Computed values

Task: estimate the TASK result for PbZrBa2O6 (Fm-3m) (remark: doubtful).
Answer: hole eff. mass (directional harmonic avg.) 1.327 mₑ

Q: What does LDA give for In3AlTe4 (Cmcm) (remark: doubtful: the gap is so narrow that the bands may be inverted)?
A: The hole eff. mass (directional harmonic avg.) is 0.364 mₑ.

Task: estimate the LDA result for 3R-MoSSe.
Answer: hole eff. mass (directional harmonic avg.) 0.760 mₑ

Task: estimate the LDA result for a sheet of 2H-MoTe2 (P63/mmc) (1 layer).
Answer: hole eff. mass (directional harmonic avg.) 0.668 mₑ

Q: What does PBE give for Sn2GeN4 (P21/m) (remark: doubtful)?
A: The hole eff. mass (directional harmonic avg.) is 5.310 mₑ.

Task: estimate the PBEsol result for In3P2As (Imm2) (remark: doubtful: the gap is so narrow that the bands may be inverted).
Answer: hole eff. mass (directional harmonic avg.) 0.050 mₑ

Q: What does PBE+D3(BJ) give for an isolated sheet of InBiSe3 (R3m) (3-layer)?
A: The hole eff. mass (directional harmonic avg.) is 0.549 mₑ.

Task: estimate the PBE+D3(BJ) result for an isolated sheet of antimony sulfide (R-3m) (2-layer).
Answer: hole eff. mass (directional harmonic avg.) 0.808 mₑ

Q: What does r2SCAN give for HfGe2N4 (Fd-3m)?
A: The hole eff. mass (directional harmonic avg.) is 0.877 mₑ and the energy of mixing ΔE_mix (reference states: Ge3N4 and Hf3N4, both in space group Fd-3m) is 170.2 meV per atom.

Q: What does PBEsol give for Al3Ag2NaO6 (C2/m)?
A: The hole eff. mass (directional harmonic avg.) is 1.159 mₑ and the highest phonon frequency at q = 0 for the cell used in the calculation is 602.3 cm-1.

Q: What does LDA give for an isolated sheet of MoSnPtSe6 (R3) (1 monolayer)?
A: The hole eff. mass (directional harmonic avg.) is 0.454 mₑ.

Q: What does PBE give for Ge2HfSiN4O2 (P1) (remark: doubtful)?
A: The hole eff. mass (directional harmonic avg.) is 4.371 mₑ.